Simulation summary

According to SCAN, Ti6AgTe2 (P-62m) (remark: doubtful: the average over energy may be far from the value at the Fermi level itself, and can even change the other way) has a near-Fermi-level density of states (DOS, window half-width ≈ 0.2 eV) of 0.643 states/eV per atom.

According to BEEF-vdW, TiZrSSe3 (P3m1) has a near-Fermi-level density of states (DOS, window half-width ≈ 0.2 eV) of 0.159 states/eV per atom.

According to DFT (LDA), alpha-FeSi2 (-0.8% equibiaxial strain in (001)) has a lowest zone-centre optic mode frequency (negative when imaginary) of 237.0 cm^-1.

According to DFT-r2SCAN, Y3InN (Pm-3m) (+1.5% biaxial strain in the (001) plane) has a room-temperature resistivity of 26.8 micro-ohm cm.

At the DFT-r2SCAN level, Cd2MgZn3Te6 (P1) shows a CBM effective mass of 0.12 mₑ.

According to DFT-r2SCAN, Gd3ScC (Pm-3m) has a mean atomic volume of 26.1 Å³ per atom.

At the DFT-PBEsol level, ordered Sc0.5Al0.5N (P-4m2) (-1% equibiaxial strain in (001)) shows a mean atomic volume of 12.2 Å³ per atom.

At the DFT-PBEsol level, TaAl (P213) (on the lattice of TaSi) shows a near-Fermi-level density of states (DOS, window half-width ≈ 0.2 eV) of 0.747 states/eV per atom.

According to DFT-HSE06, TaCoIrAl (Pmmm) (lattice fixed to that of TaRuIrAl) (remark: doubtful; without LO-TO splitting) has a top zone-centre optical mode of 316 cm^-1.

According to DFT-HSE06, PbGe3 (C2/m) has a near-Fermi-level density of states (DOS, window half-width ≈ 0.4 eV) of 0.088 states/eV per atom.

At the DFT-r2SCAN level, Y3BiO7 (Cmcm) shows a CBM effective mass of 0.65 mₑ.

According to PBEsol+D4, H3SBr (R3m) (ε_[1-100] = -3%, uniaxial) (remark: without LO-TO splitting) has a top zone-centre optical mode of 2054 cm^-1.

According to PET-MAD-S 1.6+D3(BJ) (machine-learned potential), AuCuGa2Se4 (I-42m) has a mean atomic volume of 22.7 Å³ per atom.

At the DFT-r2SCAN level, Ba2Ag5BiSe5S (Cm) shows an avg. distance from S to its 5 NNs of 3.018 angstrom and an avg. distance from Se to its 5 NNs of 2.856 angstrom.

At the DFT-PBEsol level, PdRh2Zn (I-4m2) (remark: doubtful) shows an unscreened plasma energy averaged over polarisation directions of 3.501 eV, a basal-plane Drude plasma energy ħω_p of 3.918 eV and a product of resistivity and electron mean free path along the c direction of 22.31 10⁻¹⁶ Ω m².

According to DFT-PBEsol, LiHfRhGe (F-43m) has a bulk modulus K of 153 GPa.

At the PET-OMat-S (machine-learned potential) level, Nb2Co (I4/mcm) shows an E_f of -0.15 eV/atom.

At the DFT-PBEsol level, Al2B5N6P (R3m) (+3% biaxial strain in the (0001) plane, other dimensions held) shows a near-Fermi-level density of states (DOS, window half-width ≈ 0.4 eV) of 0.034 states/eV per atom, a ΔE vs. the undeformed cell of 24.00 meV/atom and a mean in-plane stress σ∥ (positive = tensile) of 15.48 GPa.

According to DFT-HSE06, chalcopyrite ZnSnN2 (ε_[001] = -1%, uniaxial) has a calculated Eg^dir of 1.185 eV.

At the r2SCAN+D3(BJ)-ATM+SOC level, Ce2N2S (P-3m1) (remark: doubtful: it includes the strain energy of another functional's geometry) shows an E_f of -2.01 eV/atom.

At the PBE0 level, MgAg2SnTe4 (I-4) (ε_[100] = -2.4%, uniaxial) shows a calculated Eg^dir of 1.734 eV.

According to HSE06+BSE, SiGeN2O (P1) (-0.75% biaxial strain in the (001) plane) has a refractive index at λ = 589 nm from the Bethe–Salpeter equation of 2.006.

At the r2SCANh level, ordered Cd0.5Hg0.5Te (R3m) shows a calculated Eg^dir of 0.575 eV.

At the DFT (LDA) level, Ag2Ga2S3Te (C2) (+1.5% equibiaxial strain in (001)) shows a mean atomic volume of 22.7 Å³ per atom.